First-principles data

With HSE06-D3(BJ)//r2SCAN+rVV10, we obtain for the etch step (*Si)GeHF2 + HF(g) → *SiH + GeHF3(g) (HF breaking the last Ge-Si back bond) on H/Si(111) at a coverage of one H on every top-layer Si atom (1.15 nm² supercell) (remark: its k-points omit Γ, so the gap may be too wide) a calculated thin-slab bandgap (before the etch step, surface states included) of 1.85 eV, an energy of the highest occupied state of the initial slab, referenced to vacuum of -5.75 eV, a lowest unoccupied level of the slab relative to the vacuum level before reaction of -3.90 eV, a calculated band gap of the thin slab at the transition state, including surface states of 1.86 eV, a calculated post-step slab gap (thin slab, incl. surface states, free of gaseous products) of 1.85 eV and a top of the slab's occupied states relative to vacuum at the end of the step, with any evolved gas removed of -5.27 eV.

With HSE06-D3(BJ)//r2SCAN+rVV10, we obtain for the etch step (*N)2(*NH)TiF + HF(g) → (*N)2TiF2···*NH2 (HF adding across the Ti-N back bond (to *NH); Ti in place of the reacting Si atom) on β-Si3N4(0001) with 6.0 NH2 and 6.0 NH per nm² (1.50 nm² cell) a calculated thin-slab bandgap (before the etch step, surface states included) of 4.07 eV, an energy of the highest occupied state of the initial slab, referenced to vacuum of -5.10 eV, a lowest unoccupied level of the slab relative to the vacuum level before reaction of -1.03 eV, a calculated band gap of the thin slab at the transition state, including surface states of 3.95 eV and a calculated band gap of the thin slab with adsorbed products, including surface states of 3.66 eV.

Calculations on the etch step (*O)3Si(CH3) + HCl(g) → (*O)2SiCl(CH3) + *OH (HCl breaking the Si-O back bond) on α-cristobalite SiO2(101) surface with 4.9 single silanols/nm² (1.63 nm² supercell) with r2SCAN+rVV10 yield a calculated thin-slab bandgap (before the etch step, surface states included) of 6.63 eV, a calculated band gap of the thin slab at the transition state, including surface states of 5.82 eV and a calculated band gap of the thin slab with adsorbed products, including surface states of 6.54 eV.